According to DFT-HSE06, LaBaTe2F in P4/nmm has a theoretical bandgap energy of 0.4 eV.

At the PBEsol+DMFT level, VI5 in P-1 (at 6 GPa) shows a maximum long-time d-shell magnetic moment in the paramagnetic phase of 1.188 μB, a highest instantaneous on-site magnetic moment of the d electrons of 2.239 μB and a mass enhancement factor of 1.973.